First-principles data

TiNb2Ru4Al [R-3m, rhombohedral], Hg-on-Al substitution (HgAl), on 1 of 4 sublattice sites / rVV10 (remark: doubtful: it includes the strain energy of another functional's geometry) / substitution energy E_sub 2.62 eV
Hf2CrN3 [Immm, orthorhombic], (001) surface, 13.8 Å thin film / r2SCAN meta-GGA / average nearest-neighbor distance 2.151 Å / film thickness measured between the outermost atomic centers 12.43 Å / min. internuclear distance 2.031 Å
MnFe8Pt3 [P2/m, monoclinic] / GGA-PBEsol (remark: not the ground state) / near-Fermi-level density of states (DOS, window half-width ≈ 0.4 eV) 1.302 states/eV per atom / spin polarisation in the vicinity of the Fermi level -16.80 % / maximum local spin moment 3.028 μ_B
TiMn4Te4 [I4/m, tetragonal] / PBEsol+DMFT / largest lasting magnetic moment of any d shell in the paramagnetic regime 2.600 μ_B / largest instantaneous d-shell magnetic moment 3.046 μ_B
Ba2Ca3Ag2 [C2/m, monoclinic] / rev-vdW-DF2 / near-Fermi-level density of states (DOS, window half-width ≈ 0.2 eV) 0.854 states/eV per atom
Y2AgCu4Ga3 [C222, orthorhombic], Si-on-Ga substitution (SiGa) (4-fold site), on 1 of 9 sublattice sites / PET-OMat-S (machine-learned potential) / substitution energy E_sub 0.04 eV
Mn2CoSn [F-43m, cubic], Zn-on-Mn substitution (ZnMn) (next to 4 Co and 4 Mn), on 1 of 16 sublattice sites / HSE06 hybrid DFT / near-Fermi-level density of states (DOS, window half-width ≈ 0.4 eV) 0.167 states/eV per atom / spin polarisation in the vicinity of the Fermi level 51.28 % / total spin moment m_s of the cell 67.01 μ_B / maximum local spin moment 3.928 μ_B
TiGe3O8 [Pmmm, orthorhombic], Ga-on-Ge substitution (GaGe) (site 2 of 3), on 1 of 9 sublattice sites / optPBE-vdW / calculated widest gap in the density of states around E_F 1.369 eV / calculated energy gap between occupied and unoccupied states 0.000 eV
Zr2Ga [P63/mmc] / HSE06 hybrid DFT / near-Fermi-level density of states (DOS, window half-width ≈ 0.2 eV) 0.720 states/eV per atom
GdCuIn [P-62m] / MACE-MPA-0 (machine-learned potential) / formation energy per atom -0.41 eV atom⁻¹
Hf3Co2NiSi3 [P3m1, trigonal] / HSE06 hybrid DFT / calculated band gap E_g 0.00 eV
Pb2GeBr6 [P-31m, trigonal], neutral vacant Pb site (VPb), 27-site supercell, all Δμ = 0 relative to the elemental phases / DFT-LDA (remark: doubtful: it includes the strain energy of another functional's geometry) / E_f 3.26 eV
Co2GaGe2 [P-3m1, trigonal], (0001) surface, 18.9 Å thin film / rMS-RPBEl / near-Fermi-level density of states (DOS, window half-width ≈ 0.2 eV) 0.379 states/eV per atom
InGa5Se5S [Cm], sheet, 1 layer / r²SCAN+D3(BJ) (remark: doubtful) / electron affinity χ 3.60 eV
Ti2HfMoC4 [C2/m, monoclinic] / r²SCAN+SOC / near-Fermi-level density of states (DOS, window half-width ≈ 0.2 eV) 0.318 states/eV per atom
CrRu5 [Cm, monoclinic] / GGA-PBEsol / bulk modulus 335 GPa
Zr6C3N [C2, monoclinic] / DFT-LDA / near-Fermi-level density of states (DOS, window half-width ≈ 0.4 eV) 0.485 states/eV per atom
rhombohedral LiNbO3 [R3c, rhombohedral], Ca-on-Nb substitution (CaNb), on 1 of 8 sublattice sites / r2SCAN meta-GGA / substitution energy E_sub 7.77 eV
MgSc2SnO6 [P-3m1] / r2SCAN meta-GGA / formation energy per atom -2.83 eV atom⁻¹
CdHg3STe3 [Pmm2, orthorhombic] / HSE06 hybrid DFT / calculated band gap E_g 0.18 eV
Cd2HgSe2Te [P3m1, trigonal], (11-20) surface, 4.4 Å thin film / GGA-PBEsol / calculated band gap E_g 1.68 eV
rock-salt ScS [Fm-3m, cubic], F-on-S substitution (FS), on 1 of 16 sublattice sites / r2SCAN meta-GGA (remark: doubtful) / substitution energy E_sub -0.36 eV
AgAlS2 [Pna21, orthorhombic], (100) surface, 9.9 Å thin film / r²SCAN+D4 / ionization potential (IP) 6.20 eV
TaO [Pm-3m, cubic], (110) surface, 9.9 Å thin film / r²SCAN-L / near-Fermi-level density of states (DOS, window half-width ≈ 0.2 eV) 0.550 states/eV per atom
beta-TaNO [P21/c], Hf substituting for Ta, 1 in 8 / vdW-DF3-opt2 / calculated widest gap in the density of states around E_F 1.941 eV / calculated energy gap between occupied and unoccupied states 0.000 eV [measured: undoped TaNO (P21/c): band gap 2.4 eV (powder, metal-loaded photocatalyst)]
Au2InSn [Pmmn, orthorhombic], (100) surface, 8.5 Å thin film / r2SCAN meta-GGA / γ_surf 0.77 J m-2
Ga8Te3Se5 [Cm, monoclinic], free-standing 2D crystal, number of layers: 2 / r²SCAN-L (remark: doubtful) / ionization potential (IP) 5.55 eV
Cu5Al, (10-10) film, about 8 Å thick ({11-20} on the underlying hexagonal axes), with Ag for the outermost Cu / HSE06 hybrid DFT / WF 4.05 eV
Ti2ZnGe3 [Amm2, orthorhombic], (010) surface, 9.1 Å thin film / DFT-LDA / calculated band gap E_g 0.00 eV
Ba2YO3F [P4/nmm, tetragonal], Rb-on-Ba substitution (RbBa) (5-fold site), on 1 of 8 sublattice sites / r²SCAN+rVV10 / substitution energy E_sub 4.36 eV
Y6GaAs2Se3 [C2/m, monoclinic], neutral As antisite on the Se site (AsSe) (site 1 of 2), 36-atom supercell / r2SCAN meta-GGA / near-Fermi-level density of states (DOS, window half-width ≈ 0.4 eV) 0.262 states/eV per atom
InAu2SbBi2 [R3m] / PET-OMat-S (machine-learned potential) / lowest optical phonon frequency at Γ (imaginary shown as negative) 29.68 cm^-1